Simulation summary

C$_{6}$I$_{2}$N$_{4}$S$_{2}$ in P2$_{1}$/c, at 6 GPa / HSE06+D3 / calculated bandgap energy 1.0 eV
ordered Ta$_{0.5}$Nb$_{0.5}$W$_{3}$ in P4/mmm / PET-OMat-S (machine-learned potential) / G$_{VRH}$ 107.3 GPa / Young's modulus E in the Hill approximation 283.9 GPa / single-crystal elastic constant C11 405.0 GPa / single-crystal elastic constant C12 208.7 GPa / single-crystal elastic constant C13 184.3 GPa / single-crystal elastic constant C33 430.7 GPa